DFT results

hexagonal close-packed Lu
functional: revPBE+D3
Lu spin magnetic moment ms: 0.00 μB